Task: estimate the LDA result for Mg-substituted wurtzite ZnO (33.3% cation-site substitution) ((0001) film at 0% biaxial strain, one quasi-random Zn32Mg16O48 cell, single domain) (remark: not checked against measurements).
Answer: 33 component of the piezoelectric stress tensor e 1.45 C/m², 31 component of the piezoelectric stress tensor e -0.67 C/m², 15 component of the piezoelectric stress tensor e -0.50 C/m² and effective e31 of a clamped film -1.48 C/m²

Task: estimate the ωB97M-V//r2SCAN+rVV10 result for tetrakis(dimethylamido)zirconium adsorbed on a full inhibitor layer of bis(dimethylamino)dimethylsilane (bound by SiMe2(NMe2)2 + H* → SiC4H12N* + C2H7N; 2.1 per nm²) on amorphous SiO2 with 4.1 OH/nm² (1.45 nm² cell) (remark: not checked against measurements; one patch of a glass that a learned potential made; the slab has a lower form).
Answer: molecular adsorption energy, E(surface + molecule) − E(surface) − E(molecule) -0.81 eV

Task: estimate the r2SCAN+rVV10 result for the reaction Hf(NMe2)4 → C8H23HfN4* + H* (by C-H scission; Hf(NMe2)4 = tetrakis(dimethylamido)hafnium) at a full inhibitor layer of thiophene (bound by thiophene → C4H4S*; 2.5 per nm²) on bare Ru(0001) (1.57 nm² cell) (remark: not checked against measurements).
Answer: transition-state energy referenced to the reactants at infinite separation -0.55 eV, transition-state energy relative to the adsorbed state 0.48 eV, ΔE‡ shift of the TS level by the inhibitor (inhibited − uninhibited, best site on each) 3.02 eV and ΔE_r for forming the adsorbed products from the non-interacting reactants -0.74 eV

Task: estimate the r2SCAN molecular dynamics result for the C recoil in SiC (P6_3mc, No. 186) (4H polytype, on one of the polytype's inequivalent sites, bonded to 4 Si, 192-atom cell at 0 K, kicked along [-0.03 -0.97 1 0.8], 57° from pointing at a bonded neighbour, on a line that passes 1.6 Å from the Si atom 4.1 Å ahead, one trajectory after a recoil of 22.6 eV).
Answer: PKA kinetic energy at t = 2.36 fs 20.51 eV, PKA kinetic energy at t = 3.55 fs 18.52 eV, PKA kinetic energy at t = 4.78 fs 16.48 eV, PKA kinetic energy at t = 7.43 fs 13.26 eV, PKA kinetic energy at t = 11.18 fs 10.07 eV and PKA kinetic energy at t = 16.42 fs 6.36 eV

Task: estimate the LAK on r2SCAN geometries result for a Zn atom (bonded to 5 O; 3.64 Å from the defect) at interstitial H (charge -1; as H on metal; nearest metals Zn at 1.7 Å, In at 1.8 Å, Ga at 2.5 Å, Zn at 3.3 Å and Zn at 3.3 Å) in amorphous InGaZnO4 (cooled at 270 K/ps) (remark: such values missed their lab check; a learned potential made the glass; usually not the lowest form at this charge; the sign means little, as η is near 1).
Answer: ⁶⁷Zn C_Q 6.7 MHz

Measurements on Si (Fd-3m) find a defect level below the conduction band of 0.87 eV (for Cu, donor), a defect level above the valence band of 0.24 eV (for Cu, acceptor) and a defect level above the valence band of 0.49 eV (for Cu, 300 K, acceptor). Measurements on Si (diamond, Fd-3m) find a defect level above the valence band of 0.24 eV (for Cu, donor).
Task: estimate the DD-RSH-CAM result for Cu on Si's site in diamond cubic Si (Fd-3m) (remark: less sure for a partly filled d or f shell; this method missed its lab check).
Answer: (+1/0) donor level above the valence band 0.27 eV, (+1/0) donor level below the conduction band 0.81 eV, (0/-1) acceptor level above the valence band 0.57 eV and (0/-1) acceptor level below the conduction band 0.51 eV

Task: estimate the RPBE//r2SCAN+rVV10 result for the reaction OH(surface) + HCl(g) → Cl(surface) + H2O(g) on m-HfO2(001) with 7.6 bridging OH nm⁻², after Cl substitution of 1.9 OH nm⁻² (1.05 nm² cell) (remark: not checked against measurements).
Answer: cumulative average reaction energy up to this coverage, starting from zero -0.18 eV and ΔE_r averaged over the coverage interval starting at 0.9 nm⁻² and ending at this coverage -0.48 eV

Task: estimate the rev-vdW-DF2 result for the surface reaction MoO2Br2_ads → MoO2Br_ads + Br_ads on Mo(110) with 10.7 × 10¹⁴ cm⁻² of preadsorbed O (1.12 nm² cell) (remark: this method missed its lab check on clean surfaces' barriers; the layer rearranges into a higher form than its reference, and a lower one may exist; the layer has a lower arrangement that the search missed; the barrier may be too high, as the path starts above the reactants' lowest state).
Answer: reverse activation barrier from the separately adsorbed products 1.26 eV

Q: What does RPBE ΔSCF on r2SCAN+rVV10 geometries give for a surface Co atom (bonded to 9 Co, and to F of the adsorbate; 0.1 Å above the adsorbate-free surface's top heavy atom; one of 7 alike) beside reacted SF6 (split into F4S (on Co) and 2 × F (on Co)) on adsorbate-free Co (0001) facet (coverage 1.19 per nm²) (remark: its lab check passed, but had no case like this; other products may be lower; about the mean of a spin-split line)?
A: The binding energy offset of the cobalt 2p3/2 photoemission peak from the substrate's own peak is -0.20 eV.

Task: estimate the transition-state theory on optB88-vdW//r2SCAN+rVV10 result for bis(ethylbenzene)molybdenum adsorbed on a full inhibitor layer of aniline (bound by aniline → C6H6N* + ½ H2; 2.0 per nm²), less one molecule per cell, on bare (110) face of tungsten (1.48 nm² cell, gas at 10 Pa) (remark: not checked against measurements; a structure isn't fully relaxed; with estimated vibrations).
Answer: log10 θ_mol,eq (fractional, non-reactive) at 250 °C 0.0

Task: estimate the B2GP-PLYP-D3(BJ)//ωB97X-D3(BJ) result for the gas-phase dissociative electron attachment e⁻ + V(O)Me2 → VMe2⁻ + O (remark: not checked against measurements).
Answer: E_th (thermochemical, 0 K) 6.34 eV

Task: estimate the r2SCAN+rVV10 result for a β-Si3N4(10-10) slab with 4.5 HCl adsorbed per nm² of its initially bare face (1.32 nm² cell) (remark: a rebuilt layer, which a real surface needn't reach).
Answer: shift of the vacuum level from the unmodified surface, relative to the potential deep in the slab -0.55 eV